rev-vdW-DF2 predicts that carbon adatom layer on the NiAl(110) surface exposing both aluminum and nickel (slab cell with a surface area of 0.94 nm²) (remark: not checked against measurements) has an E_f per adsorbate at 1.1 nm⁻² (average, referenced to CH4(g) and H2(g)) of 2.02 eV and an E_f per adsorbate at 4.3 nm⁻² (average, referenced to CH4(g) and H2(g)) of 2.45 eV.

r²SCAN+rVV10//rev-vdW-DF2 predicts that pentane-2,4-dionate on the Ru(0001) surface (1.59 nm² cell, acac: acetylacetonate) (remark: not checked against measurements) has an average formation energy per adsorbate at a coverage of 4.4 nm⁻², relative to gas-phase CH4, H2O and H2 of 4.96 eV.

optB88-vdW//rev-vdW-DF2 predicts that an adlayer of Cp on Si-terminated TiSi(210) (axes b < c < a) (1.95 nm² cell) (remark: not checked against measurements) has an E_f per adsorbate at 0.5 nm⁻² (average, referenced to CH4(g) and H2(g)) of 4.54 eV, an E_f per adsorbate at 1.0 nm⁻² (average, referenced to CH4(g) and H2(g)) of 4.54 eV, an E_f per adsorbate at 1.5 nm⁻² (average, referenced to CH4(g) and H2(g)) of 4.56 eV, an E_f per adsorbate at 2.1 nm⁻² (average, referenced to CH4(g) and H2(g)) of 4.57 eV and an E_f per adsorbate at 2.6 nm⁻² (average, referenced to CH4(g) and H2(g)) of 4.70 eV.

r²SCAN+rVV10//rev-vdW-DF2 predicts that chlorine adatom layer on the RhAl(110) surface exposing both aluminum and rhodium (slab cell with a surface area of 1.01 nm²) (remark: not checked against measurements) has an E_form per adsorbate (mean, 8.9 nm⁻², Cl2(g) reference) of -1.99 eV and an E_form per adsorbate (mean, 11.9 nm⁻², Cl2(g) reference) of -1.54 eV.

r²SCAN+rVV10//rev-vdW-DF2 gives the C49-TiSi2(021) slab (bulk axes a < c < b) with a layer of O adatoms on its Si-terminated surface (slab cell with a surface area of 1.36 nm²) (remark: not checked against measurements; the surface itself rearranges; lies above a mixture of thinner and denser layers in rev-vdW-DF2) an E_form per adsorbate (mean, 9.6 nm⁻², O2(g) reference) of -3.73 eV and an E_form per adsorbate (mean, 11.1 nm⁻², O2(g) reference) of -3.75 eV.

RPBE//rev-vdW-DF2 gives tetragonal WSi2(112) slab with Si termination and a CHC adsorbate layer (slab cell with a surface area of 1.24 nm²) (remark: not checked against measurements; the surface itself rearranges) an E_f per adsorbate at 11.3 nm⁻² (average, referenced to CH4(g) and H2(g)) of 4.12 eV and an E_f per adsorbate at 12.9 nm⁻² (average, referenced to CH4(g) and H2(g)) of 4.28 eV.

rev-vdW-DF2 gives bromine adatom layer on the Al3Sc(111) surface exposing both aluminum and scandium (slab cell with a surface area of 1.16 nm²) (remark: not checked against measurements) an E_form per adsorbate (mean, 0.9 nm⁻², Br2(g) reference) of -2.31 eV, an E_form per adsorbate (mean, 1.7 nm⁻², Br2(g) reference) of -2.32 eV, an E_form per adsorbate (mean, 3.4 nm⁻², Br2(g) reference) of -2.27 eV, an E_form per adsorbate (mean, 4.3 nm⁻², Br2(g) reference) of -2.23 eV, an E_form per adsorbate (mean, 5.2 nm⁻², Br2(g) reference) of -2.20 eV and an E_form per adsorbate (mean, 6.0 nm⁻², Br2(g) reference) of -2.16 eV.

r²SCAN+rVV10//rev-vdW-DF2 gives F adlayer on IrSi(011) with Si termination, indexed with b < a < c (slab cell with a surface area of 1.57 nm²) (remark: not checked against measurements; the surface itself rearranges; lies above a mixture of thinner and denser layers in rev-vdW-DF2; may be far too high, as forms that rebuild the surface were set aside) an E_form per adsorbate (mean, 10.2 nm⁻², F2(g) reference) of -3.80 eV.

rev-vdW-DF2 gives OH(ads) on Co(0001) (slab cell with a surface area of 0.85 nm²) (remark: not checked against measurements) an E_f per adsorbate at 1.2 nm⁻² (average, referenced to H2O(g) and H2(g)) of -0.57 eV, an E_f per adsorbate at 4.7 nm⁻² (average, referenced to H2O(g) and H2(g)) of -0.45 eV, an E_f per adsorbate at 7.1 nm⁻² (average, referenced to H2O(g) and H2(g)) of -0.39 eV and an E_f per adsorbate at 9.4 nm⁻² (average, referenced to H2O(g) and H2(g)) of -0.36 eV.

RPBE//rev-vdW-DF2 predicts that an adlayer of Cp on Ni/Si-terminated NiSi(010) (axes b < a < c) (slab cell with a surface area of 1.73 nm²) (remark: not checked against measurements) has an E_f per adsorbate at 4.0 nm⁻² (average, referenced to CH4(g) and H2(g)) of 7.02 eV.

r²SCAN+rVV10//rev-vdW-DF2 gives Al-terminated Al3Ta(110) with an adlayer of OH (slab cell with a surface area of 1.4 nm²) (remark: not checked against measurements; the surface itself rearranges; at best metastable in rev-vdW-DF2; lies above a mixture of thinner and denser layers in rev-vdW-DF2; may be far too high, as forms that rebuild the surface were set aside) an E_f per adsorbate at 17.2 nm⁻² (average, referenced to H2O(g) and H2(g)) of -1.31 eV.

r²SCAN+rVV10//rev-vdW-DF2 gives an adlayer of NH2 on Al/Ir-terminated IrAl(110) (1.02 nm² cell) (remark: not checked against measurements; lies above a mixture of thinner and denser layers in rev-vdW-DF2) an E_f per adsorbate at 9.8 nm⁻² (average, referenced to NH3(g) and H2(g)) of -0.28 eV.

r²SCAN+rVV10//rev-vdW-DF2 gives an atomic C adlayer on the Mo/Si-terminated (110) surface of tetragonal MoSi2 (slab cell with a surface area of 1.25 nm²) (remark: not checked against measurements; the surface itself rearranges; may be far too high, as forms that rebuild the surface were set aside) an E_f per adsorbate at 8.8 nm⁻² (average, referenced to CH4(g) and H2(g)) of 2.47 eV.

RPBE//rev-vdW-DF2 gives Si-terminated Mo3Si(110) with an adlayer of SiCl (slab cell with a surface area of 1.35 nm²) (remark: not checked against measurements; at best metastable in rev-vdW-DF2; lies above a mixture of thinner and denser layers in rev-vdW-DF2) an average formation energy per adsorbate at a coverage of 10.3 nm⁻², relative to gas-phase SiH4, HCl and H2 of -0.38 eV and an average formation energy per adsorbate at a coverage of 11.1 nm⁻², relative to gas-phase SiH4, HCl and H2 of -0.20 eV.

RPBE//rev-vdW-DF2 predicts that Si-terminated TaSi2(10-12) with an adlayer of OH (slab cell with a surface area of 1.53 nm²) (remark: not checked against measurements; the surface itself rearranges; may be far too high, as forms that rebuild the surface were set aside) has an E_f per adsorbate at 13.8 nm⁻² (average, referenced to H2O(g) and H2(g)) of -0.57 eV and an E_f per adsorbate at 17.7 nm⁻² (average, referenced to H2O(g) and H2(g)) of -0.41 eV.

RPBE//rev-vdW-DF2 gives CH3C(ads) on W(110) (slab cell with a surface area of 1.14 nm²) (remark: the surface itself rearranges; at best metastable in rev-vdW-DF2; a forced packing, past saturation) an E_f per adsorbate at 12.3 nm⁻² (average, referenced to CH4(g) and H2(g)) of 2.99 eV.

rev-vdW-DF2 gives an adlayer of Cp on Ni-terminated δ-Ni2Si(100) (axes b < a < c) (slab cell with a surface area of 1.57 nm²) (remark: not checked against measurements) an E_f per adsorbate at 4.5 nm⁻² (average, referenced to CH4(g) and H2(g)) of 5.53 eV.

RPBE//rev-vdW-DF2 predicts that SiF/PtSi(011), Si-terminated (axes b < a < c) (slab cell with a surface area of 1.58 nm²) (remark: not checked against measurements; the surface itself rearranges) has an average formation energy per adsorbate at a coverage of 10.8 nm⁻², relative to gas-phase HF, SiH4 and H2 of -0.83 eV.

optB88-vdW//rev-vdW-DF2 predicts that an adlayer of Me-amd on Si-terminated NiSi2(111) (1.15 nm² cell, Me-amd: N,N'-dimethylacetamidinate) (remark: not checked against measurements) has an average formation energy per adsorbate at a coverage of 0.9 nm⁻², relative to gas-phase CH4, NH3 and H2 of 2.89 eV, an average formation energy per adsorbate at a coverage of 1.7 nm⁻², relative to gas-phase CH4, NH3 and H2 of 2.97 eV, an average formation energy per adsorbate at a coverage of 2.6 nm⁻², relative to gas-phase CH4, NH3 and H2 of 3.08 eV, an average formation energy per adsorbate at a coverage of 3.5 nm⁻², relative to gas-phase CH4, NH3 and H2 of 3.35 eV and an average formation energy per adsorbate at a coverage of 4.3 nm⁻², relative to gas-phase CH4, NH3 and H2 of 3.83 eV.

r²SCAN+rVV10//rev-vdW-DF2 gives the NH adsorbate layer on the N termination of ε-TaN(10-11) (slab cell with a surface area of 1.12 nm²) (remark: not checked against measurements; the surface itself rearranges) an E_f per adsorbate at 12.5 nm⁻² (average, referenced to NH3(g) and H2(g)) of 0.07 eV.

RPBE//rev-vdW-DF2 gives an adlayer of CH3C on Si-terminated HfSi(210) (axes b < c < a) (1.07 nm² cell) (remark: not checked against measurements) an E_f per adsorbate at 0.9 nm⁻² (average, referenced to CH4(g) and H2(g)) of 2.43 eV, an E_f per adsorbate at 1.9 nm⁻² (average, referenced to CH4(g) and H2(g)) of 2.39 eV, an E_f per adsorbate at 3.7 nm⁻² (average, referenced to CH4(g) and H2(g)) of 2.41 eV, an E_f per adsorbate at 5.6 nm⁻² (average, referenced to CH4(g) and H2(g)) of 2.62 eV, an E_f per adsorbate at 6.5 nm⁻² (average, referenced to CH4(g) and H2(g)) of 2.69 eV and an E_f per adsorbate at 7.5 nm⁻² (average, referenced to CH4(g) and H2(g)) of 2.83 eV.

r²SCAN+rVV10//rev-vdW-DF2 predicts that an adlayer of OH on Mo(111) (1.2 nm² cell) has an E_f per adsorbate at 0.8 nm⁻² (average, referenced to H2O(g) and H2(g)) of -1.41 eV, an E_f per adsorbate at 3.3 nm⁻² (average, referenced to H2O(g) and H2(g)) of -1.54 eV, an E_f per adsorbate at 5.8 nm⁻² (average, referenced to H2O(g) and H2(g)) of -1.53 eV, an E_f per adsorbate at 7.5 nm⁻² (average, referenced to H2O(g) and H2(g)) of -1.53 eV, an E_f per adsorbate at 9.2 nm⁻² (average, referenced to H2O(g) and H2(g)) of -1.45 eV and an E_f per adsorbate at 11.6 nm⁻² (average, referenced to H2O(g) and H2(g)) of -1.31 eV.

r²SCAN+rVV10//rev-vdW-DF2 predicts that H/Rh(211) adlayer system with atomic H (slab cell with a surface area of 1.07 nm²) (remark: the slab's lower magnetic state isn't used) has an E_form per adsorbate (mean, 20.6 nm⁻², H2(g) reference) of -0.52 eV, an E_form per adsorbate (mean, 22.5 nm⁻², H2(g) reference) of -0.48 eV and an E_form per adsorbate (mean, 23.4 nm⁻², H2(g) reference) of -0.47 eV.

rev-vdW-DF2 gives surface-bound CHC on the mixed Co/Si-terminated (100) plane of CoSi (slab cell with a surface area of 1.17 nm²) (remark: not checked against measurements) an E_f per adsorbate at 0.9 nm⁻² (average, referenced to CH4(g) and H2(g)) of 3.26 eV, an E_f per adsorbate at 1.7 nm⁻² (average, referenced to CH4(g) and H2(g)) of 3.29 eV, an E_f per adsorbate at 2.6 nm⁻² (average, referenced to CH4(g) and H2(g)) of 3.24 eV, an E_f per adsorbate at 4.3 nm⁻² (average, referenced to CH4(g) and H2(g)) of 3.25 eV and an E_f per adsorbate at 5.1 nm⁻² (average, referenced to CH4(g) and H2(g)) of 3.25 eV.

rev-vdW-DF2 predicts that CHC(ads) on θ-phase CuAl2(001), Al termination (slab cell with a surface area of 1.46 nm²) (remark: not checked against measurements; the surface itself rearranges; may be far too high, as forms that rebuild the surface were set aside) has an E_f per adsorbate at 8.2 nm⁻² (average, referenced to CH4(g) and H2(g)) of 3.53 eV and an E_f per adsorbate at 9.6 nm⁻² (average, referenced to CH4(g) and H2(g)) of 3.62 eV.

rev-vdW-DF2 gives an adlayer of atomic F on Al-terminated RuAl(100) (1.07 nm² cell) (remark: not checked against measurements) an E_form per adsorbate (mean, 0.9 nm⁻², F2(g) reference) of -4.75 eV, an E_form per adsorbate (mean, 5.6 nm⁻², F2(g) reference) of -4.50 eV, an E_form per adsorbate (mean, 9.3 nm⁻², F2(g) reference) of -4.36 eV and an E_form per adsorbate (mean, 16.7 nm⁻², F2(g) reference) of -4.08 eV.

optB88-vdW//rev-vdW-DF2 predicts that Co-covered CoAl(110) surface with Al/Co termination (atomic Co adlayer) (slab cell with a surface area of 0.91 nm²) (remark: not checked against measurements; at best metastable in rev-vdW-DF2) has an E_form per adsorbate (mean, 19.7 nm⁻², μ_Co = bulk Co) of 0.39 eV.

r²SCAN+rVV10//rev-vdW-DF2 gives N/γ-TiAl(110) (Al-terminated) (slab cell with a surface area of 1.37 nm²) (remark: not checked against measurements; the surface itself rearranges; lies above a mixture of thinner and denser layers in rev-vdW-DF2; the slab's lower magnetic state isn't used) an E_form per adsorbate (mean, 6.6 nm⁻², N2(g) reference) of -1.83 eV and an E_form per adsorbate (mean, 8.8 nm⁻², N2(g) reference) of -1.77 eV.

RPBE//rev-vdW-DF2 gives Ti-covered Al3Ti(110) surface with Al termination (atomic Ti adlayer) (slab cell with a surface area of 1.4 nm²) (remark: not checked against measurements) an E_form per adsorbate (mean, 0.7 nm⁻², μ_Ti = bulk Ti) of 0.67 eV.

r²SCAN+rVV10//rev-vdW-DF2 gives surface-bound OH on the mixed Si/Ti-terminated (0001) plane of Ti5Si3 (slab cell with a surface area of 1.44 nm²) (remark: not checked against measurements; the surface itself rearranges; run without spin, with rev-vdW-DF2's change with spin added) an E_f per adsorbate at 8.3 nm⁻² (average, referenced to H2O(g) and H2(g)) of -1.45 eV and an E_f per adsorbate at 12.5 nm⁻² (average, referenced to H2O(g) and H2(g)) of -1.21 eV.

r²SCAN+rVV10//rev-vdW-DF2 predicts that B/Ir(211) adlayer system with atomic B (slab cell with a surface area of 1.09 nm²) (remark: at best metastable in rev-vdW-DF2; lies above a mixture of thinner and denser layers in rev-vdW-DF2) has an E_f per adsorbate at 7.3 nm⁻² (average, referenced to BH3(g) and H2(g)) of -1.74 eV.

RPBE//rev-vdW-DF2 predicts that bromine adatom layer on the HfN(100) surface exposing both hafnium and nitrogen (slab cell with a surface area of 1.03 nm²) (remark: not checked against measurements; the program warned about an electronic state) has an E_form per adsorbate (mean, 1.0 nm⁻², Br2(g) reference) of -2.81 eV, an E_form per adsorbate (mean, 1.9 nm⁻², Br2(g) reference) of -2.74 eV, an E_form per adsorbate (mean, 3.9 nm⁻², Br2(g) reference) of -2.58 eV, an E_form per adsorbate (mean, 4.9 nm⁻², Br2(g) reference) of -2.53 eV, an E_form per adsorbate (mean, 5.8 nm⁻², Br2(g) reference) of -2.34 eV and an E_form per adsorbate (mean, 7.8 nm⁻², Br2(g) reference) of -2.16 eV.